Computed values

amorphous Al2O3 with 7.2 OH per 100 Å² of surface, reaction Mo(NMe2)4 → Mo(NMe2)3* + NMe2* (with one of the surface's OH pulled off it and onto the Mo in the product's settled form, so that the unit has no bond to the surface; Mo(NMe2)4 = tetrakis(dimethylamido)molybdenum), lateral cell area: 1.11 nm² by rev-vdW-DF2//r2SCAN+rVV10 (remark: r2SCAN+rVV10 missed its lab check on barriers; a higher saddle may lie on the way; a structure isn't fully relaxed; crowded by its periodic images; one patch of a glass that a learned potential made; other bonds change too; the slab has a lower form) → transition-state energy (relative to the separated reactants) 0.23 eV
clean W(110) surface, reaction [C2H6N]* + Hf(NEtMe)4 → NEtMe* + [C2H6N]Hf(NEtMe)3 (Hf(NEtMe)4 = tetrakis(ethylmethylamido)hafnium) at a full inhibitor layer of bis(dimethylamino)dimethylsilane (bound by SiMe2(NMe2)2 → SiC4H12N* + C2H6N*; 1.3 per nm²), lateral cell area: 1.48 nm² by rev-vdW-DF2//r2SCAN+rVV10 (remark: not checked against measurements; from a constrained structure, not a true saddle) → transition-state energy (relative to the separated reactants) 2.72 eV, activation barrier (from the adsorbed state) 3.45 eV
amorphous SiO2 with 4.1 OH per 100 Å² of surface, reaction pyrrole → NC4H4* + H* (by N-H scission, opening one of the surface's Si-O bonds), lateral cell area: 1.45 nm² by rev-vdW-DF2//r2SCAN+rVV10 (remark: r2SCAN+rVV10 missed its lab check on barriers; one patch of a glass that a learned potential made; the slab has a lower form) → transition-state energy (relative to the separated reactants) 1.27 eV
amorphous Si3N4 with 4.3 NH2 and 4.3 NH per nm², reaction [C5H7O2]* + Mo(NMe2)4 → NMe2* + [C5H7O2]Mo(NMe2)3 (Mo(NMe2)4 = tetrakis(dimethylamido)molybdenum) at a full inhibitor layer of acetylacetone (enol) (bound by Hacac + NH2* → C5H7O2* + NH3; 3.4 per nm²), less one molecule per cell,, 1.16 nm² cell by rev-vdW-DF2//r2SCAN+rVV10 (remark: not checked against measurements; from a constrained structure, not a true saddle; its edge-sharing tetrahedra may be unusually reactive; one patch of a glass that a learned potential made; the slab has a lower form) → transition-state energy (relative to the separated reactants) 3.14 eV, activation barrier (from the adsorbed state) 4.12 eV